[MACE-MPA-0 (machine-learned potential)] AlW4 [I4/m]: average volume per atom = 15.8 Å^3/atom
[OFR2] CaAgZnSi2 [I-4m2], +1.5% biaxial strain in the (001) plane: average volume per atom = 18.4 Å^3/atom